{"formula": "amorphous Ga2O3 (a-Ga2O3)", "case": "O atom (bonded to 3 Ga; 3.69 Å from the defect) at interstitial H (charge +1; as a hydroxyl; nearest metals Ga at 2.3 Å, Ga at 2.3 Å, Ga at 2.8 Å, Ga at 2.8 Å and Ga at 3.2 Å)", "xc": "HSE06 on r²SCAN geometries", "remark": "such values missed their lab check; a learned potential made the glass", "¹⁷O quadrupolar coupling constant C_Q [MHz]": 4.89}
{"formula": "a-InGaZnO4 (cooling rate 270 K/ps)", "case": "O atom (bonded to 2 Ga and 1 Zn at 1.83 to 2.00 Å), sample 7, generated by quenching, no defect introduced", "xc": "r²SCAN with semicore states", "remark": "such values missed their lab check; a learned potential made the glass", "¹⁷O quadrupolar coupling constant C_Q [MHz]": 5.66}
{"formula": "amorphous oxide with a metal composition of In:Ga:Zn = 2:2:1", "case": "O atom (bonded to 1 In, 1 Ga and 1 Zn; 3.23 Å from the defect) at interstitial H (charge +1; as a hydroxyl; nearest metals Ga at 2.3 Å, Ga at 2.5 Å, Ga at 2.6 Å, In at 2.7 Å and In at 3.5 Å)", "xc": "HSE06 on r²SCAN geometries", "remark": "such values missed their lab check; a learned potential made the glass; includes a lasting rearrangement of the glass", "¹⁷O quadrupolar coupling constant C_Q [MHz]": 6.51}
{"formula": "amorphous indium zinc oxide with an atomic In:Zn ratio of 1:5", "case": "O atom (neighbours Zn at 1.90 Å (which has 3 O), Zn at 1.92 Å (4 O), Zn at 2.01 Å (4 O), Zn at 2.04 Å (4 O); 2.4 Å from the defect) at an O vacancy (charge +2; the missing O was bonded to 4 Zn; nearest metals Zn at 1.9 Å, Zn at 2.3 Å, Zn at 2.3 Å, Zn at 2.6 Å and Zn at 3.1 Å)", "xc": "r2SCAN", "remark": "such values missed their lab check; a learned potential made the glass", "¹⁷O quadrupolar coupling constant C_Q [MHz]": -2.01, "quadrupolar asymmetry parameter ηQ": 0.69}
{"formula": "amorphous oxide with a metal composition of In:Ga:Zn = 1:3:2", "case": "O atom (bonded to 1 In, 1 Ga and 1 Zn at 1.84 to 2.16 Å), sample 2, generated by quenching, no defect introduced", "xc": "HSE06 on r²SCAN geometries", "remark": "such values missed their lab check; a learned potential made the glass", "¹⁷O quadrupolar coupling constant C_Q [MHz]": 5.50}
{"formula": "amorphous In-Ga-Zn oxide (In:Ga:Zn = 10:1:1)", "case": "O atom (bonded to 3 In; 2.69 Å from the defect) at an O vacancy (charge 0; the missing O was bonded to 3 In; nearest metals In at 1.4 Å, In at 2.1 Å, In at 2.2 Å, In at 3.2 Å and In at 3.6 Å)", "xc": "LAK on r²SCAN geometries", "remark": "such values missed their lab check; a learned potential made the glass", "¹⁷O quadrupolar coupling constant C_Q [MHz]": 4.21}
{"formula": "amorphous indium zinc oxide with an atomic In:Zn ratio of 1:3", "case": "O atom (bonded to 4 Zn; 3.51 Å from the defect) at interstitial H (charge -1; as H on metal; nearest metals Zn at 1.7 Å, Zn at 1.7 Å, Zn at 2.6 Å, Zn at 2.6 Å and Zn at 2.7 Å)", "xc": "LAK on r²SCAN geometries", "remark": "such values missed their lab check; a learned potential made the glass; usually not the lowest form at this charge", "¹⁷O quadrupolar coupling constant C_Q [MHz]": -2.65}
{"formula": "amorphous In-Ga-Zn oxide (In:Ga:Zn = 1:4:1)", "case": "O atom (bonded to 3 Ga and 1 Zn; 3.06 Å from the defect) at interstitial H (charge +1; as a hydroxyl; nearest metals Ga at 2.5 Å, In at 2.7 Å, Ga at 2.8 Å, In at 3.1 Å and Ga at 3.2 Å)", "xc": "HSE06 on r²SCAN geometries", "remark": "such values missed their lab check; a learned potential made the glass", "¹⁷O quadrupolar coupling constant C_Q [MHz]": 3.22}